crystal; system; method; remark; result
bare Ru(0001); "reaction C12H28NSi* → CH2* + C11H26NSi* at a full inhibitor layer of (dimethylamino)dimethyl(octyl)silane (bound by SiMe2(nOct)(NMe2) → SiC12H28N* + ½ H2; 1.9 per nm²), 1.57 nm² cell"; r2SCAN+rVV10; "some of the layer's molecules broke further as it was packed; the reference surface relaxed to a lower form"; "Bader charge on the reacting Si atom in the transition state 2.58 e; Bader charge on the reacting C atom in the transition state -0.89 e; Bader charge on the reacting N atom in the transition state -1.39 e"
amorphous SiO2 with 4.1 F per nm²; reaction F* + Hf(NEtMe)4 → NEtMe* + HfF(NEtMe)3 (Hf(NEtMe)4 = tetrakis(ethylmethylamido)hafnium), 1.45 nm² cell; r2SCAN+rVV10; "one patch of a glass that a learned potential made; the slab has a lower form"; "Bader charge on the reacting Si atom in the transition state 3.29 e; Bader charge on the reacting F atom in the transition state -0.82 e; Bader charge on the reacting Hf atom in the transition state 2.47 e; Bader charge on the reacting N atom in the transition state -1.49 e"